When orthorhombic BaGaN (Cmcm) is calculated with r2SCAN+rVV10, the cell volume per atom is 22 Å³/atom.
When monoclinic ScTa(AsO4)2(SO4) (Cc) is calculated with DFT-r2SCAN, the cell volume per atom is 16 Å³/atom.
When orthorhombic Hf3Zn11 (Immm) is calculated with DFT-r2SCAN, the D_calc is 9.61 g/cm³, the energy relative to the most stable decomposition products is 14 meV atom⁻¹, the atomisation energy per atom is 2.73 eV atom⁻¹ and the total density of states (TDOS) at E_F is 0.41 per eV per atom.
We ran HSE06 (on a learned potential's structures, which DFT didn't relax again where its forces were small, with any size correction from that potential's own relaxations, and in HSE06's lattice) on orthorhombic MgV2O5 (Cmcm) (remark: here with no correction for the supercell's size) and found that its HSE06 diffusion barrier for interstitial copper along the most favourable path is 0.621 eV.
When monoclinic Ca2Zr3O8 (100) (C2/m) (slab: large) is calculated with the study of adsorption in HSE06+D4 (starting from r2SCAN's structures), the ΔE_F* (HSE06+D4) is 1.93 eV.
We ran DFT-r2SCAN on α-Bi2Se3 and found that its D_calc is 7.18 g/cm³, its energy relative to the most stable decomposition products is -74 meV atom⁻¹ and its atomisation energy per atom is 2.86 eV atom⁻¹. In the lab, Bi2Se3 (R-3m) shows a density of 7.51 g/cm³ (298 K) and a cohesive energy of 2.62 eV per atom (heats of formation).
When rhombohedral CaMg2Ni9 (R-3m) (face: (0 0 1), rich: Ca) is calculated with DFT-r2SCAN, the E_surf of the energetically preferred (001) termination in the Ca-rich limit is 0.86 J/m² and the work function Φ of the lowest-energy (001) surface termination at the Ca-rich limit is 2.13 eV.
We ran r2SCAN+rVV10 on triclinic CuHg3Cd8Te12 (P1) and found that its incompressibility is 44 GPa.
When orthorhombic BaPd2In (Pnma) is calculated with DFT-r2SCAN, the magnetization M is 0.0 μB per atom.
We ran RPBE on orthorhombic TaNiGe (210) (Pnma) and found that its RPBE adsorption energy of H is -0.61 eV, its ΔE_CO* (RPBE) is -1.378 eV and its RPBE adsorption energy difference ΔE_H − ΔE_CO is 0.77 eV.
We ran r2SCAN+rVV10 on tetragonal KLiS (P4/nmm) and found that its ΔE_f is -1.4 eV atom⁻¹.
We ran DFT-r2SCAN on hexagonal Nb3SbTe3 (P6_3/m) and found that its elongation of the Wulff polyhedron is 1.11, its equilibrium morphology flatness is 1, its Wulff-shape surface energy Σγ_hkl A_hkl/ΣA_hkl is 0.66 J/m², its energy of formation for a particle 5 nanometres in size is -0.363 eV atom⁻¹ and its Wulff crystal sphericity is 0.93.
When the (001) surface of Cr4Ni15Ga (P4/mmm) is calculated with DFT-r2SCAN, the E_ads of H2O (r2SCAN) is -0.53 eV.
When a neutral C vacancy defect (v_C) in rhombohedral HfNb2C2 (R-3m) (C-rich) is calculated with DFT-r2SCAN, the formation energy E_f is 2.6 eV.
When interstitial Na (Na_i) in trigonal ZrSn2O6 (P-31m) is calculated with r2SCAN, against HSE06's band edges, the donor ionization energy ΔE_D from the conduction band edge is 0.72 eV, the acceptor energy level E_A measured from the top of the valence band is 4.33 eV and the depth of the defect's deepest level from the nearer band edge is 0.72 eV.
We ran DFT-r2SCAN on rhombohedral ScTiN2 (R-3m) and found that its incompressibility is 252 GPa.
We ran DFT-r2SCAN on triclinic Sr4Sn11IrO16 (P1) and found that its incompressibility is 38 GPa.
We ran DFT-r2SCAN on orthorhombic TmRuZn (Pnma) and found that its ΔE_f is -0.4 eV atom⁻¹.
When the (111) surface of Tl2PdBr4 (P4/mmm) is calculated with r2SCAN+rVV10, the surface energy σ is 0.2 J/m².
We ran DFT-r2SCAN on orthorhombic Sc3Ag4Al4 (Immm) and found that its cell volume per atom is 18 Å³/atom.
We ran DFT-r2SCAN on cubic perovskite LaAlO3 (210) and found that its surface energy σ is 1.7 J/m².
When the (102) surface of W3Cr5 (Amm2) (no spin) is calculated with DFT-PBEsol, the surface energy σ is 3.6 J/m².
When monoclinic Mg3Au6Zn (P2_1/m) is calculated with DFT-r2SCAN, the D_calc is 12.81 g/cm³, the energy relative to the most stable decomposition products is 9 meV atom⁻¹, the atomisation energy per atom is 3.16 eV atom⁻¹ and the total density of states (TDOS) at E_F is 0.26 per eV per atom.
We ran DFT-r2SCAN on tetragonal Cu2GaAlS4 (I-4) and found that its ε_∞ (r2SCAN) is 6.65.